First-principles data

SevenNet-l3i5 (machine-learned potential) gives Co₃PtSi₄ (space group R3, rhombohedral) an elastic constant C44 of 41.24 GPa.
EAM (force field) predicts that CoAl₃ (space group R-3m, rhombohedral) (remark: doubtful: it relaxed to a cell whose proportions differ from the given one's by over 8%) has a polycrystalline shear modulus in the Voigt-Reuss-Hill approximation of 38.98 GPa, a Hill Young's modulus EH of 101.6 GPa, an elastic constant C11 of 155.1 GPa, an elastic constant C12 of 67.41 GPa, an elastic constant C13 of 53.94 GPa and an elastic constant C33 of 120.8 GPa.
GGA-PBE predicts that a sheet of FePS4 (on the lattice of NiPS4) has a mean density of states in a window of roughly ±0.2 eV centred on EF of 0.504 states/eV per atom, a degree of spin polarisation around EF of -99.00 % and a largest single-site spin moment (m_max) of 0.877 Bohr magnetons.
GGA-PBEsol gives luzonite-type In₃GaAs₄ (space group P-43m, cubic) (ε_biax = +1.5% in the (001) plane) a mass density of 5.464 g/cm³, a mean nearest-neighbor separation of 2.551 Å, a shortest Ga nearest-neighbour distance of 2.498 Å, a first-shell Ga bond distance (max.) of 2.498 Å and an out-of-plane strain normal to (001) of -1.738 %.
GGA-PBEsol gives Ga₄Al₂N₃Sb₃ (space group Cm, monoclinic) (remark: doubtful) a mean density of states in a window of roughly ±0.4 eV centred on EF of 0.236 states/eV per atom.
GGA-PBE gives Si₃C₂ (space group Imm2, orthorhombic) (external pressure of 20 GPa) a first-shell Si bond distance (max.) of 2.750 Å and a relative change in volume ΔV/V0 of -12.82 %.
GGA-PBEsol predicts that TaNbP₂ (space group Imm2, orthorhombic) (ε_biax = +3% in the (001) plane) has an E_strained − E_unstrained of 33.32 meV/atom and a mean biaxial stress (tension positive) of 11.16 GPa.
GGA-PBEsol gives Rb2ClI (space group R-3m) an enthalpy of formation of -1.85 eV/atom.
PET-OMat-S (machine-learned potential) predicts that Ga2Al3Sb2As3 (space group Cm) has a lowest zone-center optical phonon frequency (negative if imaginary) of 52.14 cm-1.
GGA-PBE predicts that YSc₆GaN₈ (space group C2/m, monoclinic) has an orientationally averaged effective hole mass (harmonic average) of 0.360 m_0.
rVV10 predicts that GaN (space group P6₃/mmc, hexagonal) has a calculated direct band gap of 1.358 eV. Experimentally, GaN (P63mc) has a band gap of 3.42 eV (direct).
GGA-PBEsol predicts that CaSrTi₂O₆ (space group Pmm2, orthorhombic) has an effective mass of electrons of 0.64 m_0.